Simulation summary

hexagonal Si₃Ti₅ (P6₃/mcm), Ta impurity, element-rich limits at μ_i = μ_i(pure element) or where a vacancy formation energy reaches zero, other compounds neglected by PBEsol on r²SCAN geometries (remark: the same calculation in r2SCAN missed its lab check) => equilibrium activation energy of diffusion by Ti vacancies, from its most stable site (Ti-rich) 6.08 eV, equilibrium activation energy of diffusion by Ti vacancies, from its most stable site (Si-rich) 4.74 eV
tetragonal NTi₂ (P4₂/mnm), Li impurity, element-rich limits at μ_i = μ_i(pure element) or where a vacancy formation energy reaches zero, other compounds neglected by PBEsol on r²SCAN geometries (remark: the same calculation in r2SCAN missed its lab check) => equilibrium activation energy of diffusion by Ti vacancies, from its most stable site (Ti-rich) 6.13 eV, equilibrium activation energy of diffusion by Ti vacancies, from its most stable site (N-rich) 3.92 eV